Simulation summary

Compound, Symmetry, System, Functional, Remark, Result, experimental value
Ba3P6N8O6, "P-3, trigonal", -, DD-RSH-CAM+SOC, -, calculated band gap 7.5 eV, -
AuZn5, P-62m, at 7.5 GPa, r²SCAN, without LO-TO splitting, top zone-centre optical mode 233 cm^-1, -
HfCuGe, "P-6m2, hexagonal", -, r2SCAN+rVV10+SOC, -, D(E) averaged from about 0.2 eV below to about 0.2 eV above E_F 0.397 states/eV per atom, -
HgZnS2, Pmn21, -, LDA, doubtful, orientationally averaged effective hole mass (harmonic average) 0.186 m₀, -
TaRh5, Cmmm, -, PBEsol+DMFT, -, largest screened d-shell local moment in the paramagnetic phase 0.088 μB; largest equal-time local magnetic moment of any d shell 1.283 μB; mass enhancement m*/m 1.173, -
Ta4NbW, C2/m, +0.8% biaxial strain in the (010) plane, PBEsol, -, "D(E) averaged from about 0.2 eV below to about 0.2 eV above E_F 1.139 states/eV per atom; E_strained − E_unstrained 1.958 meV atom⁻¹; average in-plane normal stress (+ tensile, − compressive) 2.289 GPa", -
ScGaN2, "P2/m, monoclinic", -, PET-OMat-S (machine-learned potential), -, formation energy -1.0 eV atom⁻¹, -
strontium orthosilicate, "I4/mmm, tetragonal", -, RS-DDH, -, calculated E_g (direct) 7.056 eV, -
Pt5Li, "P4/mmm, tetragonal", -, PBEsol, -, elastic stiffness c33 125.0 GPa; elastic stiffness c44 76.02 GPa; Hill-averaged Poisson ratio 0.308; polycrystalline longitudinal sound velocity 3.477 km s⁻¹; polycrystalline transverse sound velocity 1.831 km s⁻¹; Debye temperature derived from elastic moduli 250.0 K, -
Hg4CdSe4Te, Imm2, -, MACE-MPA-0 (machine-learned potential), without LO-TO splitting, top zone-centre optical mode 163 cm^-1, -
CuInSiS4, I-4, -, optB88-vdW, -, lowest zone-center optical phonon frequency (negative if imaginary) 71.28 cm^-1, -
Sr2IrGaN, P4/mmm, -, SevenNet-l3i5 (machine-learned potential), -, volume 23 A^3/atom, -
MgAg2GeSSe3, "Cm, monoclinic", -, HSE06, -, volume 25 A^3/atom, -
Pb3S2Se, "P-3m1, trigonal", -, PBEsol, without LO-TO splitting, top zone-centre optical mode 228 cm^-1, -
CsNaIn2Si2, P4mm, -, PET-MAD-S 1.6 (machine-learned potential), -, bulk modulus B 21 GPa, -
zirconium dioxide, "P4_2/nmc, tetragonal", +3% shear strain between [100] and [001], r2SCAN+D3(BJ), -, static dielectric constant 45, "unstrained ZrO2 (tetragonal, P42/nmc): static permittivity 26 (ceramic, 298 K, at 100 kHz)"
Hf6NbCr2In3, Cmmm, -, MACE-MPA-0 (machine-learned potential), -, volume 20 A^3/atom, -
AsSeBr, "P3m1, trigonal", -, r2SCAN+D3(BJ), -, formation energy -0.4 eV atom⁻¹, -
Mn4Rh4BiSb3, "P-43m, cubic", -, HSE03, -, calculated band gap 0.0 eV, -
Ga4PSb3, "Cm, monoclinic", -0.8% biaxial strain in the (001) plane, r²SCAN, -, longest Ga bond length in the first coordination shell 2.674 Å; (001) out-of-plane strain 0.545 %, -
Na4AuIBrCl, "P2/m, monoclinic", -0.8% uniaxial strain along [001], PBEsol, -, "lowest zone-center optical phonon frequency (negative if imaginary) 30.72 cm^-1; direction-averaged optical dielectric constant 3.782; n_avg (long-wavelength limit, mean over directions) 1.945", -
Hf3ZrN4, "Cmmm, orthorhombic", -, r²SCAN, -, formation energy -1.9 eV atom⁻¹, -
SrCa3Rh6Mg2, "R3m, rhombohedral", -, r²SCAN, -, volume 19 A^3/atom, -
Ti3Sn2S5Se5, P3m1, at 6 GPa, HSE06+D3(BJ), -, calculated band gap 0.0 eV, -